First-principles data

orthorhombic tridymite (SiO2) in C2221, (110) slab, 4.4 Å film by PBEsol -> VBM depth below vacuum 8.3 eV; vs observed: SiO2 (amorphous): ionisation energy = 9.4 eV
ordered Ge0.2Si0.8 in C2/m, magnesium-on-silicon substitution (MgSi) (site 2 of 4), 1 in 24 by PBEsol -> computed gap between the highest occupied and lowest unoccupied levels 0.000 eV
Ga2InAs3 in Imm2, (100) slab, 8.1 Å film by LDA -> mean nearest-neighbour (NN) spacing 2.454 Å, film thickness (nucleus to nucleus) 6.733 Å, smallest interatomic separation 2.414 Å
Pd2Rh in P-3m1, (0001) slab, 6.7 Å film by PBE -> work function 5.1 eV